First-principles data

According to r²SCAN+rVV10, monoclinic C$_{13}$H$_{19}$NO$_{3}$ (space group No. 4) has an atomic volume of 8.0 Å3/atom. According to r2SCAN, Li5SiP3 (space group Cc) has a Si–P nearest-neighbor distance of 2.16 Å and a Li–P nearest-neighbor distance of 2.51 Å. At the HSE06 level, rhombohedral CaCu$_{4}$As$_{2}$ (space group No. 166) shows a calculated band gap of 0.00 eV. At the r²SCAN+rVV10 level, monoclinic Bi$_{5}$S$_{7}$ (space group No. 12) shows a Bi 6s partial density of states at the Fermi level per eV per Bi atom of 0.007, a Bi 6p partial density of states at the Fermi level per eV per Bi atom of 0.53 and a S 3p partial density of states at the Fermi level per eV per S atom of 0.075. According to r2SCAN, orthorhombic RaNb$_{2}$F$_{11}$ (space group No. 72) has a Bader volume averaged over Ra sites of 28.7 Å³, a Bader volume averaged over Nb sites of 9.4 Å³ and a Bader volume averaged over F sites of 15.0 Å³. According to r2SCAN, monoclinic Ca$_{3}$Rh$_{2}$Ge$_{4}$ (space group No. 12) has a single-crystal elastic constant C11 of 97.9 GPa, a single-crystal elastic constant C12 of 64.5 GPa, a single-crystal elastic constant C13 of 38.5 GPa, a single-crystal elastic constant C22 of 125 GPa, a single-crystal elastic constant C23 of 44.3 GPa and a single-crystal elastic constant C33 of 150 GPa. At the r²SCAN shifted to the HSE06 gap level, tetragonal La$_{2}$Pt$_{2}$O$_{5}$ (space group No. 84) shows a long-wavelength refractive index of 2.49, an electronic contribution to the dielectric constant of 6.18, an index of refraction n for 589 nm light of 2.62, a birefringence Δn at long wavelengths of 0.114, a birefringence at 589 nm of 0.145 and a constringence of 14. At the r²SCAN+rVV10 level, tetragonal C$_{8}$H$_{24}$MnN$_{2}$Se$_{10}$Sn$_{4}$ (space group No. 82) shows a m*$_{DOS}$ (electrons) of 0.55 m_e, an electron effective density of states (Nc) at room temperature of 1e+19 cm^-3, a ΔE to next CB (same spin) of 0.22 eV, a m$_{h}$* of 11 m_e, a hole density-of-states effective mass of 4.5 m_e and a 300 K effective density of valence-band states N$_{V}$ of 2.4e+20 cm^-3. According to HSE06, monoclinic K$_{3}$USn$_{2}$Se$_{6}$ (space group No. 12) has a calculated band gap of 1.26 eV. At the r2SCAN level, rhombohedral Li$_{2}$Pt$_{3}$Sb$_{2}$ (space group No. 160) shows a Pt 5d partial density of states at the Fermi level per eV per Pt atom of 0.46, a Sb 5s partial density of states at the Fermi level per eV per Sb atom of 0.096 and a Sb 5p partial density of states at the Fermi level per eV per Sb atom of 0.51. According to r²SCAN+U, triclinic Cs$_{3}$Mn$_{3}$V$_{4}$O$_{16}$ (space group No. 2) has a Bader volume averaged over Cs sites of 35.6 Å³, a Bader volume averaged over Mn sites of 7.9 Å³, a Bader volume averaged over V sites of 7.7 Å³ and a Bader volume averaged over O sites of 16.7 Å³. According to r2SCAN, tetragonal Ru$_{2}$HfSn (space group No. 123) has a DOS at E$_{F}$ of 0.052 per eV per atom. At the r2SCAN level, tetragonal FeNi$_{2}$ZnC (space group No. 123) shows a Fe 3d partial density of states at the Fermi level per eV per Fe atom of 0.30, a Ni 3d partial density of states at the Fermi level per eV per Ni atom of 0.49, a Zn 3d partial density of states at the Fermi level per eV per Zn atom of 0.004 and a C 2p partial density of states at the Fermi level per eV per C atom of 0.24. According to r²SCAN+rVV10, monoclinic C$_{16}$H$_{12}$ (space group No. 14) has a mean Bader charge on carbon atoms of -0.04 e and a mean Bader charge on hydrogen atoms of 0.05 e. According to r2SCAN, tetragonal BaTi$_{2}$As$_{2}$ (space group No. 139) has an occupation n_5p per Ba atom of 6.0, an occupied Ba 5p band centre relative to E$_{F}$ of -14.07 eV, an occupation n_3d per Ti atom of 3.0, an occupied Ti 3d band centre relative to E$_{F}$ of -1.55 eV, an occupation n_4s per As atom of 1.7 and an occupied As 4s band centre relative to E$_{F}$ of -11.11 eV. At the r2SCAN level, orthorhombic Sc$_{3}$PtIn$_{2}$ (space group No. 65) shows a maximum ρλ over the transport axes of 25.9 ×10⁻¹⁶ Ω m². At the r2SCAN level, Ir-193 Mossbauer data on tetragonal IrPd$_{2}$Pt (space group No. 99) shows an Ir isomer shift relative to Ir metal of -0.18 mm/s. According to r2SCAN, orthorhombic Y$_{2}$CoAs (space group No. 38) has a single-crystal elastic constant C11 of 137 GPa, a single-crystal elastic constant C12 of 63.9 GPa, a single-crystal elastic constant C13 of 53.0 GPa, a single-crystal elastic constant C22 of 141 GPa, a single-crystal elastic constant C23 of 37.8 GPa and a single-crystal elastic constant C33 of 149 GPa. According to r²SCAN+rVV10, BaAu4Bi4 (space group P42/nmc) has a nearest-neighbour Au–Au distance of 2.76 Å, an Au–Bi nearest-neighbor distance of 2.88 Å and a Ba–Bi nearest-neighbor distance of 3.88 Å. At the r²SCAN+U level, cubic Ba$_{6}$UO$_{8}$ (space group No. 225) shows a single-crystal elastic constant C11 of 113 GPa, a single-crystal elastic constant C12 of 47.9 GPa and a single-crystal elastic constant C44 of 36.4 GPa. At the r2SCAN level, CoNiPt2 (space group P4/mmm) shows a density of states at the Fermi energy including spin-orbit interaction of 0.96 per eV per atom and a spin-orbit-corrected cohesive energy E$_{coh}$ of 5.00 eV atom⁻¹. According to r2SCAN, tetragonal MgInSn$_{6}$ (space group No. 123) has a volume-specific absorption cross-section σ$_{abs}$/V of a small sphere in H₂O (400–700 nm) of 4.5 μm²/μm³ and a volume-specific absorption cross-section σ$_{abs}$/V of a small sphere in H₂O (700–1350 nm) of 1.2 μm²/μm³. According to r²SCAN + spin-orbit coupling, Rb2Ca2UO6 (space group C2/m) has a spin splitting of the valence band of 0.00 meV, a spin-splitting coefficient α$_{VB}$ of 0.00 eV Å, a spin splitting of the conduction band of 0.00 meV and a conduction band spin splitting parameter α$_{c}$ of 0.00 eV Å. According to r2SCAN, monoclinic Hf$_{2}$AlGe (space group No. 11) has a bare plasma frequency ω$_{pl}$ of 3.88 eV, a root mean square (RMS) electron velocity on the Fermi surface of 5.00 ×10⁵ m/s, a ρλ of 17.0 ×10⁻¹⁶ Ω m², an ω$_{p}$,min of 2.92 eV, a largest principal value of ω$_{p}$ of 5.06 eV and a best-axis ρλ of 10.1 ×10⁻¹⁶ Ω m². At the HSE06 level, hexagonal RbLaSe$_{2}$ (space group No. 194) shows a calculated band gap of 3.05 eV. According to r2SCAN, hexagonal SrRh$_{3}$Sn$_{2}$ (space group No. 191) has a reflectance at a wavelength of 450 nm of 43 %, a reflectance at a wavelength of 550 nm of 58 %, a reflectance at a wavelength of 633 nm of 67 % and a reflectance at a wavelength of 650 nm of 66 %. At the r²SCAN + spin-orbit coupling level, RbK3(SeO4)2 (space group P-3m1, no. 164) shows a spin splitting of the valence band of 0.00 meV, a spin-splitting coefficient α$_{VB}$ of 0.00 eV Å, a spin splitting of the conduction band of 0.00 meV and a conduction band spin splitting parameter α$_{c}$ of 0.00 eV Å. At the r²SCAN+rVV10 level, SbTe3 (space group Pmmm) shows an unscreened free-electron (Drude) plasma energy of 8.10 eV, a lowest unscreened intraband plasma energy over electric-field directions of 6.58 eV, a lowest plasmon energy of 5.32 eV, a plasmonic figure of merit −ε′/ε″ at 633 nm of 2.7, a total solar absorptance of an opaque surface of 11 % and a visible light transmission (VLT) through a 10 nm film of 22 %. According to r2SCAN, hexagonal HoCuGe (space group No. 194) has a L* (CIELAB colour) of 78, a colour parameter a* of 3, a CIELAB b* (+ yellow, − blue) of 17 and a C* (CIELAB color) of 17. At the r2SCAN level, γ′-tetranickel nitride shows a J$_{s}$ of 0.19 T and a degree of spin polarisation at the Fermi energy of -42 %. At the r²SCAN+rVV10 level, Cs2CeCl4F2 (space group C2/m, monoclinic) shows a Ce–F nearest-neighbor distance of 2.09 Å, a Ce–Cl nearest-neighbor distance of 2.66 Å and a Cs–F nearest-neighbor distance of 3.00 Å. At the r2SCAN level, orthorhombic La$_{3}$Mg$_{4}$Pt$_{4}$ (space group No. 71) shows a density of states at the Fermi energy including spin-orbit interaction of 0.53 per eV per atom and a spin-orbit-corrected cohesive energy E$_{coh}$ of 4.48 eV atom⁻¹.